Computed values

Q: What does DFT-HSE06 give for triclinic PbCrSn₂Cl₈ (No. 2)?
A: The theoretical direct band gap is 3.00 eV and the theoretical E_gap with SO coupling is 2.77 eV.

Task: estimate the DFT-r2SCAN result for cubic TaCoRhGa (No. 216).
Answer: absolute value of the spin moment μS at the Co site (SOC included) 1.63 μ_B, absolute value of the spin moment μS at the Rh site (SOC included) 0.33 μ_B and net spin magnetisation including spin-orbit coupling 1.99 μB per formula unit

Task: estimate the DFT-r2SCAN result for tetragonal TiAg₃Au₁₂ (No. 123).
Answer: Ti 3d contribution to N(EF) in states per eV per Ti atom 1.67, Ag 4d contribution to N(EF) in states per eV per Ag atom 0.022 and Au 5d contribution to N(EF) in states per eV per Au atom 0.12

Q: What does r²SCAN+rVV10 give for monoclinic Au₂GaTe₃ (No. 9)?
A: The bulk elastic modulus is 60 GPa.

Task: estimate the DFT-r2SCAN result for monoclinic Sc₂Zr₂Co₂In₅ (No. 10).
Answer: maximum spin moment within an atomic sphere 1.07 μ_B

Q: What does r²SCAN+rVV10 shifted to the HSE06 gap give for monoclinic C₃H₆BrLiN₂ (No. 14)?
A: The long-wavelength index of refraction is 1.61, the clamped-ion dielectric permittivity ε(∞) is 2.58, the refractive index at 589 nm is 1.63, the Δn(λ → ∞) is 0.149, the birefringence at 589 nm is 0.159 and the Abbe number is 45.

Q: What does DFT-r2SCAN give for monoclinic KVO₂(SeO₄)·H₂O (No. 14)?
A: The potassium electric field gradient (Vzz) is -1.04 ×10²¹ V/m², the asymmetry parameter of the electric field gradient at K is 0.66, the magnitude of e²qQ/h at the K site is 1.51 MHz, the highest nuclear quadrupole resonance frequency of potassium is 0.809 MHz, the vanadium electric field gradient (Vzz) is -8.28 ×10²¹ V/m² and the asymmetry parameter of the electric field gradient at V is 0.86.

Q: What does DFT-r2SCAN give for Tl3Ge2Br7 (I4/mmm)?
A: The electronic band gap at the r2SCAN level without SOC is 0.97 eV.

Task: estimate the r²SCAN+rVV10 result for orthorhombic Ba₂NpSe₄ (No. 55).
Answer: barium electric field gradient (Vzz) -6.98 ×10²¹ V/m², asymmetry parameter of the electric field gradient at Ba 0.50, magnitude of e²qQ/h at the Ba site 39.8 MHz and highest nuclear quadrupole resonance frequency of barium 20.7 MHz

Task: estimate the DFT-r2SCAN result for trigonal CaMgAu₂Ga₂ (No. 164).
Answer: R(450 nm) 45 %, R(550 nm) 56 %, R(633 nm) 69 % and R(650 nm) 69 %

Q: What does DFT-HSE06 give for K3AlBi2 (Ibam)?
A: The theoretical electronic band gap is 0.83 eV.

Task: estimate the DFT-r2SCAN result for orthorhombic VMoAl (No. 63).
Answer: average net Bader charge per V atom 0.56 e, average net Bader charge per Mo atom -1.04 e and average net Bader charge per Al atom 0.49 e

Q: What does r²SCAN+U+rVV10 give for triclinic MnC₆O₆N₂H₆S₂F₆ (No. 2)?
A: The elastic stiffness constant C45 is -0.6 GPa, the elastic stiffness constant C46 is 1.2 GPa and the elastic stiffness constant C56 is -1.0 GPa.

Q: What does r²SCAN+rVV10 give for triclinic C₁₇H₁₅N₅O₂ (No. 1)?
A: The mean Bader atomic volume of carbon is 9.8 Å3, the mean Bader atomic volume of hydrogen is 5.8 Å3, the mean Bader atomic volume of oxygen is 13.8 Å3 and the mean Bader atomic volume of nitrogen is 14.0 Å3.

Q: What does DFT-r2SCAN give for tetragonal Au₄Al₃ (No. 139)?
A: The cell volume per atom is 16.5 Å3/atom.

Q: What does DFT-HSE06 give for monoclinic GaTi₂Te₄ (No. 12)?
A: The theoretical electronic band gap is 0.00 eV.